First-principles data

## V₄O₅F₇ (space group P1, no. 1)
r²SCAN+U shifted to the HSE06 gap results
refractive index at long wavelengths: 2.00
electronic permittivity: 3.99
refractive index at 589 nm: 2.12
birefringence at long wavelengths: 0.222
birefringence at 589 nm: 0.235
Abbe number: 8.4